Calculated properties

compound  space group  case  theory  remark  result
hexagonal Ti5Si3  #193  Cr diffusion by exchange with a vacancy, substitutional on the Ti site, paired with V_Ti  optB86b-vdW on r2SCAN geometries  -  Cr magnetic moment at the saddle point 2.47 μ_B
otherwise saturated H/Si(001)-(2×1) surface  -  reaction Ga(CH3)2* + H* → GaCH3* + CH4(g) (elimination from an adsorbed fragment; the group's CH3 leaves with the other site's H, and its Ga atom bonds to that site) at the two atoms of one dimer (Si-Ga(CH3)2 and Si-H), lateral cell size 2.36 nm²  transition-state theory on HSE06-D3(BJ)//r2SCAN+rVV10 with a ωB97M-V cluster correction  not checked against measurements  log₁₀ k at 400 °C (barrier crossing, k in s⁻¹) -4.3; log₁₀ k at 600 °C (barrier crossing, k in s⁻¹) -0.4; log₁₀ k at 800 °C (barrier crossing, k in s⁻¹) 2.1; log₁₀ k at 1000 °C (barrier crossing, k in s⁻¹) 3.7
CH2CHCH2 adsorbed on the Pt(111) surface  -  -  rev-vdW-DF2  this method missed its lab check  E_f (vs. CH4(g), H2(g)) 1.63 eV
monoclinic ZrO2  #14  Ge-Sc pair (Ge_Zr–Sc_Zr), charge 0, spin 1/2, about C1 symmetry, nucleus: Sc with 6 O at 2.05 to 2.28 Å, part of the defect, 2.85 Å from the atom with the most spin  r2SCAN on HSE06 geometries  a lower, rearranged state exists  site spin magnetisation (Voronoi-cell integration) 0.003 electrons
the reaction cyclo[C(CHO)CHCHCHCH]* + O* → cyclo[C(CO)CHCHCHCH]* + OH* on Ir(100)  -  -  harmonic transition-state theory on RPBE//rev-vdW-DF2  -  log10 of the forward rate constant in site⁻¹ s⁻¹ at 200 °C and unit coverages 5.6; log10 of the forward rate constant in site⁻¹ s⁻¹ at 300 °C and unit coverages 6.8; log10 of the forward rate constant in site⁻¹ s⁻¹ at 400 °C and unit coverages 7.7; log10 kb (s⁻¹ per site, unit coverages) at 300 °C 2.6
Br-modified Ge(100) (12.5 Br atoms/nm² added to the clean p(2×2) buckled-dimer surface)  -  recoil ejection of GeBr2 from the surface, T = 0 K, supercell area 1.28 nm², outward normal recoil of the whole GeBr2 species, with its Ge atom 1.57 Å deeper than the topmost atom and 2 Ge–Ge bonds to the surface  r2SCAN molecular dynamics  this method missed its lab check on differences between elements' cohesive energies; the threshold for a recoil of one of its atoms alone could be quite different  threshold recoil energy 3.20 eV; ratio of threshold recoil energy to frozen-atom removal energy 1.50
amorphous In-Zn oxide (In:Zn = 5:1)  -  O atom (bonded to 3 In and 1 Zn at 2.03 to 2.24 Å), defect-free, quenched sample 7  r²SCAN  such values missed their lab check; a learned potential made the glass  C_Q (e²qQ/h) of ¹⁷O 2.79 MHz; asymmetry ηQ of the quadrupole coupling tensor 0.76
outdiffusion of oxygen at the ZrSi2(021) surface with Si termination  -  axes c < a < b, the most weakly bound atom of an adsorbed layer of 4.9 O atoms/nm² (3 per cell), with the others left on the surface, from its most stable site up to 2.58 Å deep to that on the surface  RPBE + harmonic transition-state theory on rescaled rev-vdW-DF2 geometries and vibrations  not checked against measurements  log₁₀ rate constant (s⁻¹) at 200 °C 5.8; log₁₀ rate constant (s⁻¹) at 300 °C 7.1; log₁₀ rate constant (s⁻¹) at 400 °C 7.9